{"formula": "aluminium tantalate", "sg": "P-421m", "experimental value": "AlTaO4 (alumotantite, Pbcn): density 7.47 g/cm³", "xc": "r²SCAN", "density [g/cm³]": 7.30, "energy above competing phases [meV/atom]": 37, "cohesive energy [eV/atom]": 6.99}
{"formula": "Cs2RbIn2AlSe6", "sg": "C2", "xc": "r²SCAN+rVV10", "volume [Å³ per atom]": 32.9}
{"formula": "OsNi3As4Se4(100)", "sg": "P1", "case": "slab: large", "xc": "the study of adsorption in BEEF-vdW (on RPBE's structures)", "spread of the adsorption energy of H over BEEF-vdW's ensemble [eV]": 0.08, "spread of the adsorption energy of S over BEEF-vdW's ensemble [eV]": 0.12, "spread of the adsorption energy of H less that of S over BEEF-vdW's ensemble [eV]": 0.07}
{"formula": "IrSnCl5(10-1)", "sg": "P21", "xc": "r²SCAN", "ionization potential [eV]": 6.81}
{"formula": "Al2BeSi34C36", "sg": "Cm", "case": "start: r²SCAN", "xc": "GW (G₀W₀@r²SCAN)", "computed band gap [eV]": 3.20}
{"formula": "BiRh2Te3", "sg": "P21/m", "case": "(100) surface", "xc": "RPBE", "adsorption energy of C by RPBE [eV]": 4.63, "adsorption energy of CH3 by RPBE [eV]": 1.11, "adsorption energy of C less that of CH3 by RPBE [eV]": 3.51}
{"formula": "AlCuAu2", "sg": "Pmm2", "xc": "GGA-PBEsol", "energy of formation [eV per atom]": -0.26}
{"formula": "VLi2KS4", "sg": "I-42m", "xc": "r²SCAN", "energy of formation [eV per atom]": -1.29}
{"formula": "Pb2Pd6B", "sg": "Fm-3m", "xc": "r²SCAN", "energy of formation [eV per atom]": -0.28}
{"formula": "AlGaTi2(211)", "sg": "P4/mmm", "xc": "r²SCAN", "surface energy [J/m²]": 1.93}
{"formula": "Co15Ti8Si8", "sg": "F-43m", "xc": "r²SCAN", "energy of formation [eV per atom]": -0.68}
{"formula": "HfSe5", "sg": "Cmcm", "xc": "r²SCAN+D4", "net moment [μB per atom]": 0.00}
{"formula": "AgNaSiS3", "sg": "C2221", "xc": "HSE", "computed least direct gap [eV]": 3.18}
{"formula": "Au2RuTi2(001)", "sg": "I4/mmm", "xc": "r²SCAN", "work function [eV]": 5.00}
{"formula": "Ti2MnN3", "sg": "I4/mmm", "xc": "r²SCAN", "bulk modulus [GPa]": 240}
{"formula": "CuAlTe2", "sg": "P-4m2", "experimental value": "CuAlTe2 (chalcopyrite, I-42d): density 5.5 g/cm³", "xc": "r²SCAN", "density [g/cm³]": 5.24, "energy above competing phases [meV/atom]": 8, "cohesive energy [eV/atom]": 3.42}